First-principles data

[PBEsol] SnCd3Te4 in I-42m: E_form = -0.24 eV/atom